Calculated properties

We ran HSE06 on Ba2SrAg (space group R3m) and found that its DOS near EF (about ±0.4 eV) is 1.031 states/eV per atom. We ran r2SCAN+SOC on a neutral sulfur vacancy (next to 1 W and 2 Zr) in Zr2WMoS8 (space group No. 25) (24-atom cell) and found that its DOS near EF (about ±0.4 eV) is 0.435 states/eV per atom.